DFT results

H4 Na2 Pd1 (I4/mmm, #139), conduction electrons by r2SCAN+SOC -> maximum S²σ/τ at 300 K for abs(S) ≥ 100 μV/K 6.7 ×10¹⁰ W/(m K² s)